Y_i in amorphous Ru50Ti50, relaxed from the largest voids, mean over sites by r2SCAN (remark: a learned potential made the glass) -> net atomic charge of Y at its resting site from Bader analysis 1.48 e, volume enclosed by the zero-flux surfaces around Y at its equilibrium site 14.3 Å³, Y magnetic moment at the energy minimum 0 μ_B, shortest interatomic distance from Y after relaxation 2.76 Å